DFT results

We ran HSE06 with spin–orbit coupling on In0.3125Ga0.6875As0.6875P0.3125/In0.4375Al0.3125Ga0.25P on GaAs(001) and found that its electron barrier from the first layer into the second is 0.290 eV, its hole barrier from the first layer into the second is 0.613 eV, its calculated first layer's gap is 1.24 eV and its calculated second layer's gap is 2.15 eV.
When an InAs(110)/Si(110) junction, fit 2 is calculated with r²SCAN+rVV10 with HSE06 band edges, the valence offset (film less substrate) is -0.328 eV and the conduction offset (film less substrate) is -1.15 eV. Experimentally, the interface of Si with InAs has a valence band offset of 0.15 eV (in size, (110) face, amorphous Si overlayer, photoemission).